TiN(100) (bare) vs. a-Si3N4 (NH2: 4.3 nm⁻², NH: 4.3 nm⁻²), initial uptake of (1-ethyl-1,4-cyclohexadiene)(ethylbenzene)ruthenium after the inhibitor 3-hexyne (100 Pa; a full layer wherever it stays), precursor pressure of 10 Pa | transition-state theory on rev-vdW-DF2//r²SCAN+rVV10 (no better than guessing on published processes) (remark: this method missed its lab check on sticking probabilities; first steps on ideal surfaces, not a film's selectivity; one patch of a glass that a learned potential made; the limits are for a further step that takes 1 s or no time; the slab has a lower form; this approach missed its lab check on selectivity; uptake on Si3N4 is rough; uptake on TiN(100) may be too low) | lower bound on log₁₀(r_TiN(100)/r_Si3N4) at 150 °C: 5.5 | lower bound on log₁₀(r_TiN(100)/r_Si3N4) at 250 °C: 4.7 | lower bound on log₁₀(r_TiN(100)/r_Si3N4) at 350 °C: -21.0 | log10 of the TiN(100)/Si3N4 uptake rate ratio, upper limit, at 150 °C: 11.6 | log10 of the TiN(100)/Si3N4 uptake rate ratio, upper limit, at 250 °C: 8.9 | log10 of the TiN(100)/Si3N4 uptake rate ratio, upper limit, at 350 °C: -18.0